Simulation summary

WTe2 on MoTe2; HSE06 with r2SCAN's spin-orbit shift; theoretical band gap E_g of MoTe₂: 1.367 eV; theoretical band gap E_g of WTe₂: 1.139 eV
Cl_i at the Ti(0001)/4H-SiC(0001) interface, 0.76×10¹⁴ atoms/cm²; r²SCAN (remark: the contact is strongly strained; an idealized interface; this method failed its lab check on Si and Ge); impurity segregation energy at the interface with respect to the 4H-SiC bulk: -10.80 eV; solute segregation energy ΔE_seg referenced to a bulk-like site in Ti: -0.21 eV
Nb₃Sn/Ga₂AsP(001) metal-semiconductor junction; r2SCAN with HSE06 band edges (remark: this method failed its lab check); Schottky barrier Φ_n: 0.78 eV; Schottky barrier Φ_p: 1.03 eV
cubic FeSi(100)/tetragonal Cu₂HgSiTe₄(001) junction; r2SCAN+rVV10; work of separation: 1.73 J/m^2; minimum distance across the interface d_min: 2.41 Å; interface dipole: 0.25 eV
Si₀.₈Y₀.₂O₁.₃₈N₀.₃₅/GaN interface; r2SCAN with hybrid band edges (remark: a learned potential made the glass); barrier height for holes going from GaN to Si₀.₈Y₀.₂O₁.₃₈N₀.₃₅: 0.257 eV
trigonal Sc₂C(0001)/rhombohedral Ga₂O₃(0001) junction; r2SCAN+rVV10; minimum distance across the interface d_min: 2.46 Å; interface dipole: 1.73 eV
H as an interstitial at the interface of TiN(111) on 4H-SiC(0001), 3.05×10¹⁴ per cm²; HSE (remark: the contact is strongly strained; an idealized interface; the same calculation in r2SCAN failed its lab check on Si and Ge); impurity segregation energy at the interface with respect to the 4H-SiC bulk: -2.03 eV; segregation energy E_seg from the TiN interior: -1.04 eV; impurity partitioning energy in TiN with respect to bulk 4H-SiC: -0.99 eV
Si(111)/TiN(111) heterointerface with P atoms occupying Si sites, 1.95×10¹⁴ atoms/cm²; HSE (remark: an idealized interface; the same calculation in r2SCAN failed its lab check); Schottky barrier height change for electrons relative to the clean interface: -0.07 eV
largely disordered Al₃Ru–HfO₂ interface, with 2 O/nm² at the interface; r2SCAN with HSE06 band edges (remark: a learned potential made the glass; doubtful); Schottky barrier Φ_p: 4.471 eV
crystalline W₃Cu–ZrO₂ interface, with 7 O/nm² at the interface; r²SCAN (remark: a learned potential made the glass); separated-electrode WF: 5.868 eV; ideal work of separation with unrelaxed surfaces: 3.167 J/m^2
cubic BeS(111)B/cubic BAs(111)A interface, coincidence cell 2; r2SCAN+rVV10 (remark: not checked against measurements); barrier height for holes going from BeS to BAs: -2.81 eV; barrier height for electrons going from BAs to BeS: -0.55 eV
NiGe/InGaP₂(001) metal-semiconductor junction; r2SCAN with HSE06 band edges (remark: this method failed a lab check: a barrier's change between two contacts on one III–V crystal; this method failed a lab check: a barrier's change between two nitrides or other such compounds on Si or Ge); Schottky barrier Φ_n: 0.84 eV; Schottky barrier Φ_p: 0.89 eV
monoclinic ScTaO₄(010)/rhombohedral Al₂O₃(011̄2) interface; r2SCAN+rVV10 with HSE06 band edges; barrier height for holes going from ScTaO₄ to Al₂O₃: -0.47 eV; barrier height for electrons going from Al₂O₃ to ScTaO₄: -2.88 eV
tetragonal Ti₅Si₄(100)/monoclinic Y₂SiO₅(101̄) junction; r2SCAN+rVV10 (remark: this method failed a lab check: work of separation); work of separation: 1.89 J/m^2
crystalline Al₃Ag–ZrO₂ interface; r2SCAN with HSE06 band edges (remark: a learned potential made the glass; doubtful); Schottky barrier Φ_p: 4.253 eV
I-42d CdSnP2(101) on I-42d CdGeAs2(101), fit 2; r2SCAN+rVV10 with dielectric-dependent hybrid r2SCAN band edges (remark: not checked against measurements); barrier height for holes going from CdSnP₂ to CdGeAs₂: -0.43 eV; barrier height for electrons going from CdGeAs₂ to CdSnP₂: 0.40 eV
interface of Ge with Zn₀.₀₆₂₅Mg₀.₉₃₇₅S on Ge(110); HSE06 + spin-orbit coupling (remark: this method failed a lab check: barrier for electrons); barrier height for electrons going from Ge to Zn₀.₀₆₂₅Mg₀.₉₃₇₅S: 0.468 eV
tetragonal InGaP₂(100) [zincblende (110)]/tetragonal ZnSnP₂(110) interface; r2SCAN+rVV10 with HSE06 band edges (remark: not checked against measurements); barrier height for holes going from InGaP₂ to ZnSnP₂: -0.02 eV; barrier height for electrons going from ZnSnP₂ to InGaP₂: 0.04 eV
hexagonal Mg(0001)/tetragonal KAlF₄(001) junction; r2SCAN+rVV10; minimum distance across the interface d_min: 3.69 Å; interface dipole: 0.52 eV
SiO₀.₄₄N₁.₀₄/4H-SiC interface; r²SCAN (remark: a learned potential made the glass); volumetric mass density of the gate dielectric: 2.609 g cm⁻³; insulator ε_∞: 3.225
bilayer with HfSe₃ on top of CdI₂; r2SCAN+rVV10 with HSE06 band edges (remark: this method failed a lab check: barrier for holes); barrier height for holes going from CdI₂ to HfSe₃: -0.974 eV
rhombohedral BaGeF₆(101̄0)/tetragonal SrO₂(001) interface; r2SCAN+rVV10 with HSE06 band edges; barrier height for holes going from BaGeF₆ to SrO₂: -4.31 eV; barrier height for electrons going from SrO₂ to BaGeF₆: -0.46 eV
orthorhombic KAuO₂(011)/tetragonal La₂O₂Te(101) junction; r2SCAN+rVV10; work of separation: 0.80 J/m^2; minimum distance across the interface d_min: 2.53 Å; interface dipole: 0.81 eV
CuSe₂/Ge(001) metal-semiconductor junction; r²SCAN; energy per unit interface area: 0.15 J/m^2
Pt7Cu on 6H-SiC(000-1); r²SCAN; energy per unit interface area: -0.09 J/m^2
Na as an interstitial at the interface of SiO2 on Si(110), abrupt model, 1.59×10¹⁴ per cm²; HSE (remark: includes band bending; a lone dopant may differ; an idealized interface; this method failed its lab check); upward shift of the SiO₂ band edges relative to silicon caused by the dopant: -2.37 eV
tetragonal HfH₂(101)/triclinic CaGe₂O₅(100) junction; r2SCAN+rVV10 (remark: this method failed a lab check: work of separation); work of separation: 1.70 J/m^2
Bi on F-terminated diamond(110); r2SCAN with HSE06 band edges (remark: this method failed its lab check); Schottky barrier Φ_n: 0.79 eV; Schottky barrier Φ_p: 4.51 eV
Fm-3m CoSi2(111) on I41/amd WB(001); r2SCAN+rVV10; work of separation: 3.55 J/m^2; minimum distance across the interface d_min: 2.00 Å; work function difference (CoSi₂ minus WB): 0.53 eV
interface of AlAs₀.₇₅P₀.₂₅ with GaAs₀.₁₈₇₅P₀.₈₁₂₅ on In₀.₁₂₅Ga₀.₈₇₅P(001); HSE06 + spin-orbit coupling; barrier height for electrons going from AlAs₀.₇₅P₀.₂₅ to GaAs₀.₁₈₇₅P₀.₈₁₂₅: 0.497 eV; barrier height for holes going from AlAs₀.₇₅P₀.₂₅ to GaAs₀.₁₈₇₅P₀.₈₁₂₅: -0.204 eV; theoretical band gap E_g of AlAs₀.₇₅P₀.₂₅: 1.795 eV; theoretical band gap E_g of GaAs₀.₁₈₇₅P₀.₈₁₂₅: 2.088 eV
TaSi₂/Si(001) metal-semiconductor junction, with Ge segregated at the interface; r²SCAN; energy per unit interface area: 1.56 J/m^2
cubic GeTe(100)/orthorhombic PdSe₂(001) junction; r2SCAN+rVV10; work of separation: 0.53 J/m^2; minimum distance across the interface d_min: 2.96 Å; interface dipole: -0.53 eV